First-principles data

crystal; symmetry; theory; result
Na2Rb2S4Th; C2/m; r²SCAN+rVV10; "hole mass (along b) 1.5 m_e; hole mass (at 3° from a) 4.0 m_e; hole mass (at 3° from the normal to the ab plane) 42 m_e"
BaCrO7P2; P-1; r²SCAN+U; hole mass (along b) 8.8 m_e
AmF7K2; C2/c; r²SCAN; "hole mass (along b) 4.1 m_e; hole mass (at 8° from the normal to the bc plane) 48 m_e"
BCa2ClO3; P2_1/c; r²SCAN; "hole mass (along b) 3.1 m_e; hole mass (normal to the ab plane) 9.1 m_e; hole mass (along a) 9.7 m_e"
Rb4S5U; I4/m; r²SCAN+rVV10; hole mass (along c) 4.5 m_e
C10H6ClNO; P2_1/c; r²SCAN+rVV10; "hole mass (along a) 2.1 m_e; hole mass (along b) 10 m_e"
VClF; C2/m; r²SCAN+U+rVV10; "hole mass (along b) 6.2 m_e; hole mass (at 2° from a) 15 m_e"
GaCl4; C2/m; r²SCAN+rVV10; "hole mass (along b) 2.7 m_e; hole mass (along a) 2.8 m_e; hole mass (normal to the ab plane) 35 m_e"